Simulation summary

Formula; Space group; Case; Theory; Remark; Result
Zr2TaC3; I4/mmm; interstitial P; r2SCAN; with one C atom pushed out of its site, with the framework broken; binding energy of one added P atom -4.26 eV
Gd4CaO7; P-1; interstitial phosphorus atom; r2SCAN; -; "binding energy of one added P atom -3.12 eV; volume that one added P atom takes up 13.3 Å³; change of the cell's net moment with one P atom added -1 μB"
Al3Zr3C; Fd-3m; interstitial phosphorus atom; r2SCAN; with one C atom pushed out of its site, with the framework broken; binding energy of one added P atom 1.87 eV
SrNbO3; Pnma; interstitial P; r2SCAN; -; "binding energy of one added P atom -2.49 eV; volume that one added P atom takes up 9.1 Å³; change of the cell's net moment with one P atom added 0.89 μB"
Zr4AlN3; P6_3/mmc; interstitial phosphorus atom; r2SCAN; -; "binding energy of one added P atom 0.48 eV; volume that one added P atom takes up 1.9 Å³; change of the cell's net moment with one P atom added 0.00 μB"
Ga2Ti3N; P4_132; interstitial phosphorus atom; r2SCAN; with one N atom pushed out of its site; "binding energy of one added P atom -2.98 eV; volume that one added P atom takes up 26.4 Å³"
SnPd3La4; Pmm2; interstitial phosphorus atom; r2SCAN; -; "binding energy of one added P atom 1.88 eV; volume that one added P atom takes up 19.0 Å³; change of the cell's net moment with one P atom added 0.00 μB"